DFT results

compound, system, theory, remark, result
a-HfO₂ (6.7 OH/nm²), "Si3H8 adsorbed, 1.19 nm² supercell, gas pressure 10 Pa", transition-state theory on ωB97M-V//r2SCAN+rVV10, not checked against measurements; one patch of a glass that a learned potential made, "log10 θeq of the intact molecule at 250 °C, neglecting reactions -5.2"
bare TiN(100), "(1,3-cyclohexadiene)(p-cymene)ruthenium adsorbed on a full inhibitor layer of acetylacetone (enol) (bound by Hacac → C5H7O2* + ½ H2; 3.4 per nm²), 1.78 nm² cell", transition-state theory on r2SCAN+rVV10, not checked against measurements; its electronic state is in doubt; with estimated vibrations, "Arrhenius desorption activation energy of the intact molecule at 250 °C 0.64 eV; log10(A_des / s⁻¹) for molecular desorption at 250 °C 18.9; lg(k_des/s⁻¹), molecular desorption, T = 150 °C 11.3; lg(k_des/s⁻¹), molecular desorption, T = 250 °C 12.8"
amorphous SiO2 with 4.1 OH per nm², "reaction [C7H5O2]* + Ru(tmm)(CO)3 → [C7H5O2]Ru(tmm)(CO)2* + CO (Ru(tmm)(CO)3 = tricarbonyl(trimethylenemethane)ruthenium) at a full inhibitor layer of benzoic acid (bound by PhCOOH + OH* → C7H5O2* + H2O; 3.4 per nm²), less one molecule per cell,, 1.45 nm² cell, gas at 10 Pa", transition-state theory on optB88-vdW//r2SCAN+rVV10, not checked against measurements; an unconfirmed saddle; one patch of a glass that a learned potential made; the slab has a lower form; with estimated vibrations, "activation energy of the reaction from the adsorbed state, from the local Arrhenius slope at 250 °C 1.70 eV; log10 of the rate constant from the adsorbed state in s⁻¹ at 250 °C -2.3; log10 of the back-reaction rate constant in s⁻¹ at 250 °C 8.6; log10 of the reaction probability at 250 °C -10.5"